DFT results

formula; symmetry; case; theory; remark; result
o-HfO2; Pca2_1; defect pair of substitutional yttrium on the hafnium site and a hydrogen interstitial defect, charge +1, C1 symmetry, atom: the defect's H, with 1 O and 2 Hf as neighbours; r2SCAN; -; "highest local vibrational mode (LVM) frequency with only this atom allowed to move 3505 1/cm; single-atom vibrational frequency along the axis of intermediate stiffness with all other atoms frozen 943 1/cm; ν̃_E (softest axis, all other atoms fixed) 702 1/cm"
diffusion of the interstitial N along the coincidence interface of tetragonal MoSi2(110) with Ta-terminated WC-type TaN(0001); -; matched at 4:9 surface cells, rotated by 0.1°, TaN strained by 2.8% and 2.5%; PBEsol; "the same calculation in r2SCAN missed its lab check; an idealized interface"; "energy barrier to migration along [-111] 2.17 eV; in-plane migration barrier perpendicular to [-111] 2.39 eV; excess migration barrier over bulk for the easiest direction 1.23 eV; migration barrier in the easiest direction minus the bulk's, plus the segregation energy -2.91 eV"
In-Zn-O in the amorphous phase (In:Zn at. ratio 5:1); -; "O atom (bonded to 2 In and 1 Zn; 1.56 Å from the defect) at interstitial H (charge -1; as a hydroxyl; nearest metals Zn at 2.5 Å, Zn at 2.6 Å, In at 2.7 Å, In at 2.7 Å and In at 2.8 Å)"; r2SCAN; "not checked against measurements; a learned potential made the glass; it may ionize in a larger cell; metals trap two of the electrons, and in HSE06 such forms are almost never as stable as charge +1; without the cell's charged background, about 0.2 eV higher per unit of positive charge; with the core hole its sign may differ"; "initial-state O 1s core-level binding energy shift relative to the O average in the defect-free film -0.15 eV; O 1s binding energy shift in the initial-state approximation, relative to the same atom without the defect 0.36 eV"
β-Ga2O3; C2/m; Ca on Ga's site next to Fe on Ga's site, in its lowest form at each charge; HSE06; "the supercell may bias an open shell's anisotropy; not checked against measurements"; "hydrostatic strain-induced shift in formation energy for charge state q = 0 at ΔV/V = -1.5% 189 meV; hydrostatic strain-induced shift in formation energy for charge state q = 0 at ΔV/V = +1.5% -192 meV; change in defect formation energy at -2% biaxial strain in the (001) plane for charge state 0 416 meV; change in defect formation energy at +2% biaxial strain in the (001) plane for charge state 0 -469 meV; ΔE^f (q = 0, σ ∥ [100], ε = -1%) 79 meV; ΔE^f (q = 0, σ ∥ [100], ε = +1%) -83 meV"
BN; F-43m; substitutional manganese on the boron site, charge 0, spin 2, about D2d symmetry, nucleus: B with 4 N at 1.50 to 1.58 Å, 2.63 Å from the atom with the most spin, mean of 4 alike; DD-PBE0 on HSE06 geometries; the ground state is unsure; "isotropic ¹¹B hyperfine coupling constant 2.43 MHz; axial part b of the boron-11 hyperfine tensor (where A∥ = a + 2b) 1.25 MHz; ¹¹B quadrupolar coupling constant CQ 0.32 MHz; Voronoi spin population of the atom 0.015 electrons"
Al(CH3)2 on Al-terminated Al3Ta(110) with 17.2 preadsorbed Al atoms per nm²; -; 1.4 nm² cell; RPBE//rev-vdW-DF2; the same calculation in rev-vdW-DF2 missed its lab check on clean surfaces; "formation energy referenced to solid Al and gas-phase CH4 and H2 1.23 eV; E_ads − E_ads(clean surface), positive if weaker -0.05 eV"
Nb4N3; I4/mmm; Ta on Nb's site, the lowest of the inequivalent sites; r2SCAN; -; "net Bader charge of tantalum 1.30 e; Ta magnetic moment 0 μ_B; defect relaxation volume -0.3 Å³; d_min(Ta-N) 2.13 Å"
magnesium oxide (MgO); -; defect pair of substitutional scandium on the magnesium site and a missing magnesium atom, charge 0, spin 1/2, about Cs symmetry, nucleus: O with 5 Mg at 2.14 to 2.22 Å, with the most spin; HSE06; HSE06, which gave the structure, may spread the hole too far; "smallest-magnitude principal value of the ¹⁷O hyperfine tensor 68.5 MHz; principal component of A(¹⁷O) with the second-largest magnitude 68.5 MHz; largest-magnitude principal value of the ¹⁷O hyperfine tensor -278 MHz; core-polarisation term of the isotropic ¹⁷O HFCC 96.9 MHz"
gallium aluminum nitride (GaAl7N8); Cm; platinum interstitial defect, an ordered alloy; r2SCAN with HSE06 band edges; "a lower state may be missing; spin-orbit coupling matters here, and is left out; less sure for a partly filled d or f shell; an unsure finite-size correction; a charge may not be stable; the host's gap may be too narrow"; "(+3/+2) thermodynamic transition level above the valence band edge 0.98 eV; (+3/+2) thermodynamic transition level below the conduction band edge 4.25 eV; (+2/+1) thermodynamic transition level above the valence band edge 1.16 eV; (+2/+1) thermodynamic transition level below the conduction band edge 4.07 eV"
Ga-Zn-O in the amorphous phase (Ga:Zn at. ratio 1:1); -; "O atom (bonded to 2 Ga and 1 Zn; 2.68 Å from the defect) at interstitial H (charge -1; as H on metal; nearest metals Ga at 1.6 Å, Ga at 2.5 Å, Zn at 2.7 Å, Ga at 2.8 Å and Zn at 3.0 Å)"; LAK on r2SCAN geometries; "such values missed their lab check; a learned potential made the glass; usually not the lowest form at this charge; includes a lasting rearrangement of the glass; the sign means little, as η is near 1"; ¹⁷O quadrupole coupling constant (C_Q) -5.26 MHz
Be and Ge co-doped wurtzite GaN (25% and 25% of cation sites, respectively); -; stress-free, one quasi-random Ga24Be12Ge12N48 cell; HSE06; not checked against measurements; kt^2 0.7 %
SnF4(001) surface; -; reaction Sn* + 4 F* + 3 HCOOH(g) → Sn vacancy + SnF(HCOO)3(g) + 3 HF(g) at a top Sn atom (originally bonded to 6 F), 1.65 nm² cell; r2SCAN+rVV10; this method missed its lab check on which materials etch; overall ΔE per removed atom 3.94 eV